DFT results

At the ωB97X-D3(BJ) level, the transition state of the gas-phase protolysis Si(CH3)(OH)3 + H2O → Si(OH)4 + CH4 (singlet path) shows a magnitude of the imaginary wavenumber of 1223 1/cm, a Si···H separation in the additional bonding contact between the reactants of 1.79 Å, a Si-H Mayer bond order (extra bond between the reactants) of 0.16 and a total Hirshfeld charge of the reactant 1 fragment of 0.00 e.

According to DD-PBE0 on HSE06 geometries, Mg substituting for Si complexed with Mg substituting for Si (Mg_Si–Mg_Si) in 4H-carborundum (4H, Q = -1, total spin S = 3/2, one h and one k Si site, approximate C1 site symmetry) has a total spin population on the C atoms of 2.71 electrons, a total spin population on the Mg atoms of 0.16 electrons and a total spin population on the Si atoms of 0.12 electrons.